| formula | space group | case | functional | remark | result |
|---|---|---|---|---|---|
| TaI4(ads) on nitrogen-terminated ε-TaN(10-11) | - | - | detailed balance with unit sticking on optB88-vdW//rev-vdW-DF2 | the same calculation in rev-vdW-DF2 missed its lab check on binding energies; some starts fell apart, so it may be short-lived | log10 k_des(200 °C) in s⁻¹ -39.4; log10 k_des(300 °C) in s⁻¹ -29.4; log10 k_des(400 °C) in s⁻¹ -22.4 |
| unsupported 8-cation-layer HfO2 (101) slab cleaved from the tetragonal P42/nmc phase | - | indexed on a 3.6 × 3.6 × 5.2 Å cell, bare | r2SCAN+rVV10 | not checked against measurements; the k-mesh can miss a band edge | energy from the valence band maximum to the vacuum level (average of both surfaces) 7.15 eV; electron affinity referenced to the mean vacuum level of the two surfaces 2.42 eV; computed band gap (counting any surface states) 4.74 eV |
| amorphous-phase Cu65N35 | - | melt-quenched, atoms at rest | PBEsol + Kubo-Greenwood | the same calculation in r2SCAN missed its lab check on glasses; the cells have too few levels near the Fermi level for a sure extrapolation; the true value may be far higher, owing to localization; some light atoms bonded to each other; partly a metal with trapped N2 molecules; its elements have begun to separate, so it may depend on the cell's size; not fully relaxed; a learned potential made the glass | residual electrical resistivity 771 μΩ·cm |
| step in which adsorbed BH3 and adsorbed F react to give adsorbed BH2 and adsorbed HF on Mo(110) | - | - | optB88-vdW//rev-vdW-DF2 | the same calculation in rev-vdW-DF2 missed its lab check | activation barrier from reactants adsorbed at infinite separation 1.84 eV |
| Σ43 (335)[1-10] symmetric tilt grain boundary in CsCl-type IrAl | - | - | PBEsol | not checked against measurements | work of separation per unit area 3.69 J/m² |
| cluster of 4 indium atoms on the ruthenium (0001) surface with a quarter monolayer of oxygen ordered (2×2) in hcp hollow sites | - | lowest heaped or upright form | r2SCAN+rVV10 | the slab's magnetism may be an artefact | shortest intracluster In–In distance 2.80 Å; distance to the nearest surface Ru atom 2.56 Å; cluster net charge from Bader analysis 1.29 e; μ_spin(cluster), Hirshfeld 0.0 Bohr magnetons; cluster adhesion energy referenced to the unrelaxed gas-phase cluster in its supported shape (positive means bound) 7.83 eV |
| NiAl | Pm-3m | randomly placed Ni atoms on Al sites, 6.1 per 100 lattice sites, or 12% of the Al sites | PBEsol | - | Fermi-level DOS per atom 0.51 states/(eV atom) |
| gas-phase reaction Al(acac)I2 → Al(CH3)I2 + CH3C(O)CHCO | - | acac: acetylacetonate | ωB97M(2)//PBE0-D3(BJ) | the same calculation in ωB97M-V missed its lab check on main-group barriers; the saddle lies below the separated products; a bond opens before this saddle, over an unknown barrier | ΔH‡ at 298 K for one step 284.7 kJ mol⁻¹ |